Simulation summary

1. SiF3I/Mo3Si(110) (Si-terminated): r2SCAN+rVV10//rev-vdW-DF2 (remark: the same calculation in rev-vdW-DF2 missed its lab check on binding energies) harmonic Gibbs free energy of adsorption at 10 Pa and 200 °C 0.69 eV, harmonic Gibbs free energy of adsorption at 10 Pa and 300 °C 0.93 eV, harmonic Gibbs free energy of adsorption at 10 Pa and 400 °C 1.17 eV